First-principles data

formula & system & method & remark & result \\
\hline
adsorbed Al(C2H5)2 on the Al/Cu-terminated (001) facet of the η2 phase of CuAl (lattice parameters a > c > b) & - & rev-vdW-DF2 & - & adsorption-induced work function change at a coverage of one adsorbate per 1.23 nm² -0.16 eV; highest harmonic vibrational frequency of the adsorbate 3001 cm⁻¹ \\
Si(111) with adsorbed H covering the rest of the surface & band of the Si-Si stretch of SiH2 bonded to Cl and Si (mixed with the motion of the slab's own bonds; one mode per cell) at the reacting site after the step SiH2Cl2(g) → SiH2Cl* + Cl* (at two neighbouring top atoms (bare Si and bare Si)), 1.2 nm² supercell & r²SCAN+rVV10 & the product may have lower forms; less sure, as it couples to atoms that were held & wave number (harmonic) 446 cm⁻¹; ω_harm (D in place of H) 437 cm⁻¹ \\